Task: estimate the vdW-DF2 result for a (1 0 0) slab of SnCdK₂S₄ (space group I4̄, tetragonal) (7.2 Å film).
Answer: IP 5.9 eV

Q: What does HISS give for NaTmS2O8 (space group P21/m)?
A: The magnetic moment is 0.2 μB/atom.

Q: What does MS0 give for Co₁₄FeGe (space group P4/mmm, tetragonal) (remark: doubtful: the cells may be in different spin or electronic states, so their differences needn't come from the stated change)?
A: The near-Fermi-level density of states (DOS, window half-width ≈ 0.4 eV) is 0.598 states/eV per atom, the degree of spin polarisation around E_F is -40.20 % and the largest on-site spin moment is 3.014 μ_B.

Task: estimate the rVV10 result for a phosphorus substitutional on arsenic (PAs) in Hg₃As₂Cl₂ (space group P1̄, triclinic) (1 in 10).
Answer: computed widest DOS gap near the Fermi level E_F 0.591 eV and computed highest occupied to lowest unoccupied eigenvalue gap 0.591 eV